First-principles data

[HSE06] Al5SiSr4 (Amm2, no. 38): formation energy from the elements = -0.28 eV atom⁻¹